DFT results

[r²SCAN+rVV10] VPt2Te6 (C2/m): net magnetic moment μ = 0.23 μB per atom
[r2SCAN] MgZn4S5 (R3m): calculated band-gap energy = 2.88 eV